DFT results

Formula & Space group & System & Functional & Remark & mh* (harmonic average over directions) [m_0] \\
\hline
corundum-type Mg4Ta2O9 & - & -1.5% (0001) biaxial strain & DFT (r2SCAN) & doubtful & 1.237 \\
ScGe3O6H3 & R3m & - & DFT (r2SCAN) & doubtful & 4.204 \\